{"formula": "a-InGaZnO₄ (cooling rate 3 K/ps)", "case": "Ga atom (bonded to 4 O; 3.51 Å from the defect) at an O vacancy (charge +2; the missing O was bonded to 2 In and 1 Zn; nearest metals In at 2.2 Å, Zn at 2.5 Å, Ga at 2.9 Å, In at 3.4 Å and Zn at 3.5 Å)", "xc": "r²SCAN", "remark": "not checked against measurements; a learned potential made the glass; without the cell's charged background, about 0.2 eV higher per unit of positive charge; with the core hole its sign may differ", "initial-state Ga 1s binding-energy shift (relative to its element's mean in the defect-free film) [eV]": 0.06, "initial-state Ga 1s binding-energy shift (relative to the same atom without the defect) [eV]": 0.21}
{"formula": "a-Al₂O₃ with a surface OH coverage of 7.2 per nm²", "case": "full inhibitor layer of iodoethane (bound by EtI + H* → C2H5* + HI), 1.11 nm² surface unit cell, packing density 4.5 molecules/nm²", "xc": "r2SCAN+rVV10", "remark": "one patch of a glass that a learned potential made; the full layer is unfavourable at 200 °C and 100 Pa; the slab has a lower form", "diameter of the widest opening once the most weakly held molecule is removed [Å]": 3.3, "fraction of the surface covered by the molecules' van der Waals spheres": 0.74, "diameter of the widest opening [Å]": 2.6, "mean height of the molecules' top atoms above the surface [Å]": 2.5}
{"formula": "excess fluorine atom in a-Ti₄₂Si₈N₅₀", "case": "in one cell, at the highest saddle of the easiest endless path, with nearby atoms Si 1.71, Ti 2.23, Ti 2.40, Ti 2.42 Å away", "xc": "r²SCAN", "remark": "a learned potential made the glass; no mode is imaginary here, as the unstable one also moves the host", "vibrational frequency of F in the fixed host (lowest of three modes) [cm⁻¹]": 168, "vibrational frequency of F in the fixed host (middle of three modes) [cm⁻¹]": 259, "vibrational frequency of F in the fixed host (highest of three modes) [cm⁻¹]": 537}
{"formula": "formation of SiH₂OC(CH₃)(CHC(CH₃)(O))* and H* from SiH₃OC(CH₃)(CHC(CH₃)(O))* on the IrSi(011) surface terminated by Si atoms (axes chosen so that b < a < c)", "xc": "harmonic transition-state theory on optB88-vdW//rev-vdW-DF2", "remark": "the same calculation in rev-vdW-DF2 missed its lab check on barriers; the saddle has no imaginary mode on a rigid slab; it probably has a faster way to split; the saddle is mainly another motion than the bond's breaking", "log10 of the backward rate constant in s⁻¹ (300 °C, per site at unit coverages)": -4.4, "log10 of the reaction probability per collision from the gas (300 °C)": 0.0}
{"formula": "V2N", "sg": "P-31m", "case": "Cu on V's site", "xc": "r²SCAN", "remark": "not checked against measurements", "solution energy (against bulk Cu and bulk V) [eV]": 2.76}
{"formula": "orthorhombic BiPd₃", "sg": "Pmma", "case": "r2SCAN-relaxed structure, c < b < a", "xc": "HSE06", "mean Fermi velocity [×10⁵ m/s]": 6.16}
{"formula": "T-phase (P4mm) BaTiO₃ (001) layer between two grounded Au (001) contacts", "case": "17 cation planes thick, ending in BaO, fcc Au strained to fit the film, abrupt single-domain model, planes counted from the interface that the polarization points away from", "xc": "r2SCAN+rVV10", "remark": "not checked against measurements", "out-of-plane polar cation-anion offset in cation plane 1 [Å]": 0.18, "out-of-plane polar cation-anion offset in cation plane 2 [Å]": 0.08, "out-of-plane polar cation-anion offset in cation plane 3 [Å]": 0.12, "out-of-plane polar cation-anion offset in cation plane 4 [Å]": 0.11, "out-of-plane polar cation-anion offset in cation plane 5 [Å]": 0.10, "out-of-plane polar cation-anion offset in cation plane 6 [Å]": 0.11}
{"formula": "Ta vacancy at the Si-terminated Ta₂Si(211) surface (CuAl₂ structure)", "case": "most stable rearrangement of the surface atoms found with 1×1 periodicity", "xc": "PBEsol + transition-state theory with r2SCAN vibrations", "remark": "the same calculation in r2SCAN missed its lab check on pure metals' adatoms; a lower path may exist; a lower form of the defect may exist; this form of the face wouldn't be stable in equilibrium", "log10 of the defect's own diffusion coefficient in cm²/s at 300 °C (along [-111])": -41.3, "log10 of the surface mass-transport diffusivity δD in cm³/s at 100 °C (along [-111], stoichiometric crystal)": -91.8, "log10 of the surface mass-transport diffusivity δD in cm³/s at 300 °C (along [-111], stoichiometric crystal)": -63.2, "log10 of the surface mass-transport diffusivity δD in cm³/s at 400 °C (along [-111], stoichiometric crystal)": -55.3}
{"formula": "surface reaction Ta(CH₃O)₃(NH)(a) → Ta(CH₃O)₃N(a) + H(a) on the N termination of ε-TaN(101̄1)", "xc": "rev-vdW-DF2", "N-H distance in the transition state (breaking bond) [Å]": 1.45, "magnitude of the transition state's imaginary frequency (rigid slab) [cm-1]": 1376, "net Bader charge on the adsorbate in the transition state [e]": -0.88, "zero-point correction to the forward barrier [eV]": -0.16}
{"formula": "neon–titanium neutral-atom pair in isolation", "case": "unrestricted formalism, lowest electronic state obtained", "xc": "scalar-relativistic r2SCAN", "net number of unpaired spins (0.5 Å apart)": 2, "net number of unpaired spins (0.6 Å apart)": 2, "net number of unpaired spins (0.7 Å apart)": 2, "net number of unpaired spins (0.8 Å apart)": 2, "net number of unpaired spins (0.9 Å apart)": 2, "net number of unpaired spins (1 Å apart)": 2}
{"formula": "aqueous half-reaction [SbOCl2(OH)3]²⁻ + 2 H⁺ + 2 e⁻ ⇌ [SbCl2(OH)3]²⁻ + H2O", "xc": "ωB97M-V/SMD//B3LYP-D4 with no outer waters", "remark": "this method missed its lab check; the method's mean absolute error on like measurements is 0.49 V", "standard reduction potential vs SHE [V]": 0.96}
{"formula": "amorphous In2O3", "case": "In atom (bonded to 5 O and 1 H; to 6 O without the defect; 2.29 Å from the defect) at an O vacancy holding two H (charge 0; as two H on metals; the missing O was bonded to 4 In; nearest metals In at 2.0 Å, In at 2.2 Å, In at 2.3 Å, In at 2.6 Å and In at 3.7 Å)", "xc": "LAK on r2SCAN geometries", "remark": "such values missed their lab check, which had only other elements; a learned potential made the glass", "quadrupole coupling C_Q of ¹¹⁵In [MHz]": 264}
{"formula": "reaction Ta((CH3)3CN)(N(CH3)2)3* → Ta((CH3)3CN)(N(CH3)2)2* + N(CH3)2* on Si-terminated TaSi2(10-12)", "xc": "r2SCAN+rVV10//rev-vdW-DF2", "remark": "this method puts whole depositions too far uphill", "reaction energy (each species adsorbed separately) [eV]": -1.75}
{"formula": "NH₂/NH-terminated a-Si₃N₄ (4.3 and 4.3 groups/nm², respectively) following N–H* + MoCl₅(g) → N–MoCl₄* + HCl(g)", "case": "reaction MoCl4* + H2 → MoHCl3* + HCl, 1.16 nm² surface unit cell, gas-phase pressure of 10 Pa", "xc": "transition-state theory on r2SCAN+rVV10", "remark": "not checked against measurements; its edge-sharing tetrahedra may be unusually reactive; one patch of a glass that a learned potential made; the precursor's own reaction is doubtful; the slab has a lower form", "Arrhenius activation energy of the reaction from the adsorbed state (250 °C) [eV]": 1.00, "log10 of the prefactor of the reaction from the adsorbed state in s⁻¹ (250 °C)": 9.6, "log10 of the rate constant of the reaction from the adsorbed state in s⁻¹ (250 °C)": 0.0, "log10 of the reaction probability per collision (250 °C)": -12.7}
{"formula": "Si dangling bond back-bonded to three Si atoms near the interface of a Si(001)/SiO₂/Hf₀.₅Zr₀.₅O₂ stack", "case": "0.6 Å below the upper SiO₂/Si(001) interface (interface 1), in the Si", "xc": "r²SCAN", "remark": "one site in one model; the same calculation in HSE06 failed its lab check", "transition level above valence band of Si (0/-1) [eV]": 0.56}
{"formula": "monoclinic (P21/c) ZrO2 with Ti on 9.38% of the cation sites", "case": "stress-free, one quasi-random Zr29Ti3O64 cell", "xc": "r2SCAN+rVV10", "mean Bader charge of Ti [e]": 2.35, "mean Bader charge of Zr [e]": 2.68, "mean Bader charge of O [e]": -1.33}
{"formula": "aqueous Si-O bond breaking by two HF etchant molecules in the Si(OSiH₃)₂(CH₃)-OSiH₃ cluster model of low-k carbon-doped oxide", "case": "with 3 extra waters treated explicitly, 1 mol L⁻¹ preassembled etchant, direct pathway involving no adduct", "xc": "r2SCAN-D4/SMD//B3LYP-D4", "remark": "this method missed its lab check", "Gibbs energy of the reactant complex relative to the separated reactants (25 °C) [kJ/mol]": 30.8, "Gibbs energy of the transition state relative to the separated reactants (Si-F forms, Si-O breaks and 5 H transfers, 25 °C) [kJ/mol]": 65.4, "Gibbs energy of the product complex relative to the separated reactants (25 °C) [kJ/mol]": 28.3}
{"formula": "gas-phase reaction Pt(MeCp)Me3 + NH3 → PtMe3(NH2) + MeCpH", "xc": "transition-state theory on PBE0-D3(BJ)", "remark": "not checked against measurements; the saddle lies below the separated products; the barrier from the reactants' complex may be much higher", "log10 of the rate per molecule in s⁻¹ under 100 Pa of the co-reactant (200 °C)": -10.5, "log10 of the rate per molecule in s⁻¹ under 100 Pa of the co-reactant (300 °C)": -8.3, "log10 of the rate per molecule in s⁻¹ under 100 Pa of the co-reactant (400 °C)": -6.8}
{"formula": "dissociation of gaseous SiH₂(OSiH₃)⁻ into SiH₂⁻ and SiH₃O", "xc": "ωB97M-V//ωB97X-D3(BJ)", "remark": "not checked against measurements", "dissociation energy at 0 K [eV]": 4.92}
{"formula": "Au_5/CH₃–Si(111) (one CH₃ on each top-layer Si atom)", "case": "no chemical reaction with the support", "xc": "r2SCAN+rVV10", "remark": "this method missed its lab check; a larger cell may hold a lower, longer shape; the program warned about an electronic state", "energy of the heaped or upright form less the flat-lying form [eV]": 0.15}
{"formula": "yttrium-doped wurtzite Al₀.₇₅Sc₀.₂₅N (8.33% of cation sites)", "case": "(0001)-oriented film at +2% biaxial strain, single Al₃₂Sc₁₂Y₄N₄₈ special quasirandom structure", "xc": "r2SCAN+rVV10", "mean Born effective charge of N (perpendicular to c) [e]": -2.77, "mean Born effective charge of N (along c) [e]": -2.98}
{"formula": "a shorted capacitor of polar (Pca21) Hf0.5Zr0.5O2 (001) between Mo(110) electrodes", "case": "8 cation planes thick, ordered alloy, bcc Mo strained to fit the film, abrupt single-domain model, polarization counted from cubic fluorite, with 1/2 O added for each outermost cation at its top interface", "xc": "TASK on r2SCAN+rVV10 geometries", "remark": "not checked against measurements; such voltages were far off in lab checks, mostly with the wrong sign", "built-in voltage (top electron barrier minus bottom, at zero displacement field) [V]": -0.03}
{"formula": "V_O defect in amorphous In-Zn oxide, In/Zn = 1/2", "case": "23 sampled electron trap sites, EF at the CBM", "xc": "HSE06 (relaxed in HSE06)", "remark": "a learned potential made the glass; not checked against measurements", "share of sites whose stable charge is +2 [%]": 78, "share of sites whose stable charge is 0 [%]": 22}
{"formula": "scandium–lead neutral-atom pair in isolation", "case": "lowest state identified, negative values mean the lead end is negative", "xc": "scalar-relativistic r2SCAN", "dipole moment (2.2 Å apart) [D]": -3.87, "dipole moment (2.4 Å apart) [D]": -2.72, "dipole moment (2.6 Å apart) [D]": -2.91}
{"formula": "a-SiO₂ after densification", "case": "one NO molecule, most stable site in a single supercell, center 2.96 Å from the nearest unperturbed host atom, shortest guest–host distance d(N–O) = 2.88 Å", "xc": "r2SCAN on r2SCAN+rVV10 geometries", "remark": "not checked against measurements; the glass is a bond-switching model; the search can miss sites where the gas takes an electron or reacts", "solution energy (from the free gas, negative if bound) [eV]": -0.10}
{"formula": "amorphous In-Zn-O with In:Zn = 1:3", "case": "In atom (neighbours O at 2.10, 2.10, 2.12, 2.21 and 2.27 Å; nearest metal Zn at 3.26 Å; 2.6 Å from the defect) at an O vacancy (charge +1; the missing O was bonded to 2 In and 2 Zn; nearest metals In at 1.8 Å, Zn at 2.3 Å, In at 2.6 Å, Zn at 3.2 Å and Zn at 3.3 Å)", "xc": "LAK on r2SCAN geometries", "remark": "not checked against measurements; a learned potential made the glass; it may ionize in a larger cell; the isotropic part lacks core polarization; this form is never the stable one in HSE06", "isotropic ¹¹⁵In hyperfine coupling [MHz]": 38.0, "principal ¹¹⁵In hyperfine value (smallest in size) [MHz]": 32.0, "principal ¹¹⁵In hyperfine value (middle in size) [MHz]": 33.0, "principal ¹¹⁵In hyperfine value (largest in size) [MHz]": 51.0}
{"formula": "an isolated pair of neutral Al and Sr atoms", "case": "lowest electronic state found, relative to the separate atoms", "xc": "scalar-relativistic Hartree-Fock", "remark": "not checked against measurements", "interaction energy (1.1 Å apart) [eV]": 78.68, "interaction energy (1.2 Å apart) [eV]": 55.61, "interaction energy (1.3 Å apart) [eV]": 39.17, "interaction energy (1.4 Å apart) [eV]": 27.83, "interaction energy (1.5 Å apart) [eV]": 20.05, "interaction energy (1.6 Å apart) [eV]": 14.68}
{"formula": "diamond-cubic Ge (Fd-3m) with 3.12% of its atoms replaced by As (1.4×10²¹ cm⁻³)", "case": "non-SOC calculation, ordered array of neutral impurities, host at its undoped r2SCAN lattice constants, conduction band edge defined at L", "xc": "r²SCAN", "remark": "not checked against measurements; the sampled k-points may miss some valleys", "Fermi level above the conduction band edge (undoped host with as many electrons in jellium) [eV]": 0.523}
{"formula": "single Au adatom on a free-standing pristine GaS monolayer", "xc": "rev-vdW-DF2 on r2SCAN+rVV10 geometries", "remark": "the same calculation in r2SCAN+rVV10 missed its lab check", "binding energy (at its deepest site, against the free atom, positive if bound) [eV]": 1.30, "energy relative to the free atom (at the transition state for passing through) [eV]": 0.39}
{"formula": "an isolated pair of neutral F and Sn atoms", "case": "lowest electronic state found, head-on collision, by centre-of-mass energy", "xc": "scalar-relativistic LDA", "remark": "not checked against measurements", "distance of closest approach (at 1 eV) [Å]": 1.437, "distance of closest approach (at 3 eV) [Å]": 1.397, "distance of closest approach (at 10 eV) [Å]": 1.300, "distance of closest approach (at 30 eV) [Å]": 1.151, "distance of closest approach (at 100 eV) [Å]": 0.928, "distance of closest approach (at 300 eV) [Å]": 0.696}
{"formula": "bare Rh(111)", "case": "C atom (bonded to 3 H and N; one of 6 alike) of intact adsorbed SiH(NMe2)3, coverage 1.01 per nm²", "xc": "RPBE ΔSCF on r2SCAN+rVV10 geometries", "remark": "not checked against measurements; partly dissociated, with a bond stretched by over 18%; at best metastable, as a reacted form is lower", "core-level C 1s binding-energy shift (relative to C bonded to 3 H and N in gaseous SiH(NMe2)3, after adding the adsorbate-free surface's work function) [eV]": -1.17}
{"formula": "RuCl₂(CO)₂ adsorbed on O-precovered Ru(0001) with 9.8 O atoms per nm²", "case": "1.02 nm² surface supercell", "xc": "r2SCAN+rVV10//rev-vdW-DF2", "remark": "the same calculation in rev-vdW-DF2 missed its lab check on clean surfaces", "formation energy (against Ru(s), CH4(g), H2O(g), HCl(g) and H2(g)) [eV]": 2.29, "change in adsorption energy from the clean surface (positive if weaker) [eV]": 2.48}